First-principles data

r²SCAN+U+rVV10 predicts that MnSnI4 (space group C2/m) has an energy above hull of 16 meV/atom, a density of 5.02 g/cm³ and a formation energy with spin-orbit coupling of -0.650 eV/atom.

r²SCAN with HSE06 band edges predicts that a Li-on-Zn substitution (LiZn) in defect chalcopyrite zinc gallium selenide (space group I-4) (in the growth regime where the defect forms most readily) (remark: further charges may be stable) has a formation energy with Fermi level at valence band top (charge 0) of 0.89 eV and a formation energy with Fermi level at valence band top (charge -1) of 1.31 eV.

r²SCAN+rVV10 with HSE06 band edges gives a Li-on-Mg substitution (LiMg) in MgCdSe<sub>2</sub> (space group P-4m2) (remark: further charges may be stable) a unpaired electrons (charge 0) of 1 and a unpaired electrons (charge -1) of 0.00.

DD-RSH-CAM gives an O vacancy (VO) in calcite-type magnesium carbonate a transition level above valence band (+2/+1) of 4.05 eV, a transition level below conduction band (+2/+1) of 6.10 eV, a transition level above valence band (+1/0) of 4.86 eV, a transition level below conduction band (+1/0) of 5.28 eV, a transition level above valence band (0/-1) of 8.37 eV and a transition level below conduction band (0/-1) of 1.77 eV.

PBE0 predicts that Al on Zn's site next to Si on Ga's site in InGaZnO4 (space group P2/m) (an ordered alloy) has a binding energy (positive if they attract) (Al_Zn(+1) + Si_Ga(+1) → Al_Zn–Si_Ga(+2)) of -0.25 eV.

DFT-r2SCAN gives a neutral Ti vacancy (VTi) in Ga<sub>2</sub>Ti<sub>7</sub>O<sub>6</sub> (space group C2/m) (4i, frac. coords. 0.34 0 0.04, μ_Ti at the Ti-rich limit) a defect formation energy of 2.65 eV.

DFT-r2SCAN gives the (21-30) surface of w-BN (space group P63mc) (ending in BN over BN) an empty surface states below conduction bottom of 1.29 eV and a tensile surface stress averaged over directions of -1.0 N/m.

DFT-r2SCAN predicts that the (101) surface of AgMg2InS4 (space group I-42m) (ending in half a plane of Ag over S, from the bulk band edges) has an electron affinity of 4.04 eV.

DFT-HSE06 predicts that a Cl vacancy (VCl) in ICl<sub>3</sub> (iodine trichloride) (space group P2<sub>1</sub>/c) (Wyckoff position 4e at (0.29, 0.08, 0.32)) has a transition level above valence band (+1/0) of 0.97 eV, a transition level below conduction band (+1/0) of 1.92 eV, a transition level above valence band (0/-1) of 1.56 eV and a transition level below conduction band (0/-1) of 1.32 eV.

r²SCAN+U predicts that the (10-1) surface of Ca2ScWO6 (space group P21/c) (ending in O over O and O) has a moment within spheres of topmost atoms (W) of 0.30 μB.

r²SCAN+rVV10 gives a random solid solution of CuAl(Te<sub>1−x</sub>Se<sub>x</sub>)<sub>2</sub> (x = 0.104) (space group I-42d) a mean nearest neighbour distances (Cu–Te) of 2.57 Å, a mean nearest neighbour distances (Cu–Se) of 2.44 Å, a mean nearest neighbour distances (Al–Te) of 2.63 Å and a mean nearest neighbour distances (Al–Se) of 2.44 Å.

r²SCAN with HSE06 band edges gives F on O's site in La2O2(SO4) (space group C2/c) (site 8f at 0.25 0.49 0.62, in the growth that favours it most) a formation energy with Fermi level in mid gap of 0.63 eV.